Simulation summary

When the lanthanum molybdenum oxide La2MoO5 [#87] is calculated with r2SCAN+U, the mean Bader basin volume (La) is 18.4 Å³, the mean Bader basin volume (Mo) is 13.0 Å³ and the mean Bader basin volume (O) is 14.4 Å³.
We ran r2SCAN+rVV10 on the palladium platinum gold telluride PdPtAuTe4 [#74] and found that its wavelength (dip in reflectance) is 570 nm and its reflectance (dip in reflectance) is 46 %.